First-principles data

| Compound | Space group | Theory | Calculated smallest direct gap [eV] |
|---|---|---|---|
| Rb2Li2RhO4 | C2/m | HSE06 | 1.67 |